Simulation summary

HfTi2Ni2 [P4/mbm, No. 127] | r2SCAN | resistivity times mean free path along worst axis: 22.4 ×10⁻¹⁶ Ω m²